DFT results

When Ge2 Mg1 O8 Zn3 in R$\bar{3}$m, no. 166 is calculated with WC, the hole eff. mass (directional harmonic avg.) is 1.196 m₀ and the excess enthalpy over a mechanical mixture of Fd$\bar{3}$m Mg$_{2}$GeO$_{4}$ and Fd$\bar{3}$m Zn$_{2}$GeO$_{4}$ is -7.166 meV atom⁻¹.
When Cd1 Cl2 F2 Rb2 in I4/mmm, no. 139 (at 1.5 GPa) is calculated with vdW-DF3-opt2, the volume is 22 Å³ per atom.